{"formula": "cassiterite (stannic oxide)", "case": "W on the Sn site (W_Sn), charge state +2", "xc": "HSE06 (partly with r2SCAN force constants) + T-matrix", "remark": "not checked against measurements; the defect's scattering is probably a little low; a weak resonance can come from the cell's size; the change in the bonds probably reaches beyond the atoms calculated", "phonon-scattering resonance frequency f_res [THz]": 2.1}
{"formula": "F⁻-induced Ge-Ge bond breaking in GeH₂(GeH₃)-GeH₃ (a germanium cluster model) in water", "case": "1 M etchant, +3 explicit H2O, direct reaction, no adduct formed", "xc": "r2SCAN-D4/SMD//B3LYP-D4", "remark": "this method missed its lab check; the change with temperature is unreliable; ωB97M-V's barriers for Ge and SiGe are far above those from measured etch rates", "decadic logarithm of the Eyring–Polanyi rate per bond in s⁻¹ at 80 °C with etchant at 1 mol dm⁻³": -10.5}
{"formula": "neutral Zr atom interacting with a neutral Pt atom in vacuum", "case": "lowest unrestricted SCF solution located", "xc": "scalar-relativistic r2SCAN", "spin-squared expectation value ⟨S²⟩ at 0.35 Å": 1.00, "spin-squared expectation value ⟨S²⟩ at 0.4 Å": 2.01, "spin-squared expectation value ⟨S²⟩ at 0.45 Å": 6.01, "spin-squared expectation value ⟨S²⟩ at 0.5 Å": 6.01, "spin-squared expectation value ⟨S²⟩ at 0.6 Å": 6.01, "spin-squared expectation value ⟨S²⟩ at 0.7 Å": 2.33}
{"formula": "Sr1 Tl1", "sg": "Pm3̄m", "case": "geometry optimized at the r²SCAN level", "xc": "r2SCAN + Boltzmann transport with a constant mean free path", "remark": "this method missed its lab check; the bands' parts of the mean Hall coefficient nearly cancel, so unequal scattering could change even its sign", "Hall carrier density at 295 K from the absolute value of the average Hall coefficient [×10²² cm⁻³]": 10.6, "μ_Hall/ℓ (T = 295 K, MFP ℓ in nm) [cm²/(V s)]": 0.429}
{"formula": "C₂H₆* -> C₂H₅* + H* on IrSi(011) with Si termination, in the b < a < c setting", "xc": "r2SCAN+rVV10//rev-vdW-DF2", "remark": "not checked against measurements", "reaction energy with each species adsorbed separately [eV]": -0.70}
{"formula": "a-TiO₂ slab with 4.1 surface OH per nm²", "case": "reaction C4H12NSi* + H2 → C4H13NSi + H* at a full inhibitor layer of bis(dimethylamino)dimethylsilane (bound by SiMe2(NMe2)2 + H* → SiC4H12N* + C2H7N; 2.0 per nm²), A = 1.46 nm², P = 10 Pa", "xc": "transition-state theory on r2SCAN+rVV10", "remark": "this method missed its lab check on layers' densities and losses; one patch of a glass that a learned potential made; the saddle covers only part of the step; with estimated vibrations", "log10 A (s⁻¹), reaction from the adsorbed state, 250 °C": 10.6, "log10(k/s⁻¹) from the adsorbed state at 250 °C": -9.2}
{"formula": "a 6-atom Ti cluster on bare MgO(100)", "case": "unreacted with the surface", "xc": "GGA-PBEsol", "remark": "the same calculation in r2SCAN+rVV10 missed its lab check; the program warned about an electronic state", "energy of the heaped or upright form less the flat-lying form [eV]": -1.16}
{"formula": "C2/m β-Ga₂O₃ as a free-standing (001) film of 6 cation layers", "case": "indexed on a 12.2 × 3.0 × 5.8 Å cell, 2×1 cell, with 2 × (O replaced by NH) on each face per 37 Å² cell", "xc": "r2SCAN+rVV10", "remark": "not checked against measurements", "interlayer separation Δz between cation planes 1 and 2 (plane 1 at the surface, two-face average) [angstrom]": 2.848, "interlayer separation Δz between cation planes 2 and 3 (plane 1 at the surface, two-face average) [angstrom]": 2.912, "interlayer separation Δz between cation planes 3 and 4 (plane 1 at the surface, two-face average) [angstrom]": 2.711}
{"formula": "tricarbonyl(2,3-dimethylbutadiene)ruthenium adsorbed on β-Si3N4(0001) with 6.0 NH2 and 6.0 NH per nm²", "case": "molecularly adsorbed at 0.67 per nm²", "xc": "r2SCAN+rVV10", "remark": "not checked against measurements", "adsorption energy (negative if bound) [eV]": -0.61}
{"formula": "2H-MoS2", "sg": "P63/mmc", "case": "interstitial H next to interstitial H, 2H polytype, at the measured lattice, charge 0, Ci symmetry, local vibrational mode: the 4th highest of 4, mainly a rattling of the whole H2 molecule", "xc": "r²SCAN", "harmonic wavenumber ν̃ [cm⁻¹]": 628}
{"formula": "HfZrO4", "sg": "Cmmm", "case": "interstitial W", "xc": "r²SCAN", "remark": "this charge state isn't settled", "Bader charge of the W atom in charge state +4 [e]": 2.38, "Bader charge of the W atom in charge state +3 [e]": 2.04}
{"formula": "O vacancy near the Al₂O₃/cation-terminated In₀.₅Ga₀.₅As(001) interface", "case": "4.5 Å into the amorphous Al2O3 from interface 2, the lower cation-terminated (001) face of In0.5Ga0.5As against Al2O3, at a site bonded to 3 Al, Fermi level at the VBM of In0.5Ga0.5As, against O2 molecules", "xc": "HSE", "remark": "one site in one model; not checked against measurements", "ΔHf (q = +1) [eV]": 4.68, "ΔHf (q = 0) [eV]": 6.65}